DFT results

CF$_3$C(O)CCO* dissociation into CC(CF$_3$)O* and CO* on Ir(211)
functional: RPBE//rev-vdW-DF2
activation energy from the adsorbed reactant: 0.67 eV

decomposition of adsorbed CH$_3$CH to adsorbed CH$_2$CH and adsorbed H on silicon-terminated TiSi(210) (indexed with b < c < a)
functional: optB88-vdW//rev-vdW-DF2
remark: the same calculation in rev-vdW-DF2 missed its lab check
activation energy from the adsorbed reactant: 0.66 eV

reaction Al(Me-amd)(CH3)2* → Al(Me-amd)(CH3)* + CH3* on Cu(111), Me-amd: N,N'-dimethylacetamidinate
functional: RPBE//rev-vdW-DF2
remark: the reactant is unbound in this method, so this means little
activation energy from the adsorbed reactant: 0.36 eV

CH$_2$C(O)O(ads) → CHC(O)O(ads) + H(ads) on the Mo(321) surface
functional: RPBE//rev-vdW-DF2
activation energy from the adsorbed reactant: 0.62 eV

SiCl$_3$F* → SiCl$_2$F* + Cl* on the Si-terminated tetragonal MoSi$_2$(112) surface
functional: rev-vdW-DF2
remark: this method missed its lab check
activation energy from the adsorbed reactant: 0.59 eV
E$_{TS}$ − E(gas-phase reactant): 0.20 eV

reaction RuO(MeCp)* → RuO* + (MeCp)* on Ru(0001)
functional: r2SCAN+rVV10//rev-vdW-DF2
remark: the same calculation in rev-vdW-DF2 missed its lab check; DFT didn't follow the whole path
activation energy from the adsorbed reactant: 1.22 eV

the reaction CHCHCHCCH* → CHCHCCH* + CH* on Si-terminated IrSi(011) (axes b < a < c)
functional: r2SCAN+rVV10//rev-vdW-DF2
remark: the same calculation in rev-vdW-DF2 missed its lab check
activation energy from the adsorbed reactant: 1.51 eV

decomposition of chemisorbed or physisorbed CO$_2$ to surface-bound CO and O on Al/Ir-terminated IrAl(110)
functional: optB88-vdW//rev-vdW-DF2
remark: the same calculation in rev-vdW-DF2 missed its lab check
activation energy from the adsorbed reactant: 0.24 eV
E$_{TS}$ − E(gas-phase reactant): -0.31 eV

reaction N2* → 2 N* on N-terminated ε-TaN(10-11)
functional: RPBE//rev-vdW-DF2
activation energy from the adsorbed reactant: 1.03 eV
E$_{TS}$ − E(gas-phase reactant): 0.10 eV

CH$_3$C(O)CHC(CH)O_ads → CH$_3$C(O)CHC(C)O_ads + H_ads on silicon-terminated CoSi$_2$(111)
functional: r2SCAN+rVV10//rev-vdW-DF2
remark: the same calculation in rev-vdW-DF2 missed its lab check; the surface itself rearranges
activation energy from the adsorbed reactant: 1.13 eV

decomposition of chemisorbed or physisorbed SiHF to surface-bound SiF and H on Si/Ti-terminated Ti$_5$Si$_3$(0001)
functional: RPBE//rev-vdW-DF2
remark: the program warned about an electronic state; the barrier may be too low, as DFT didn't follow the whole path
activation energy from the adsorbed reactant: 0.81 eV

CH$_2$NC(CH$_3$)NC(ads) → CHNC(CH$_3$)NC(ads) + H(ads) on the Co(0001) surface
functional: rev-vdW-DF2
remark: this method missed its lab check
activation energy from the adsorbed reactant: 0.38 eV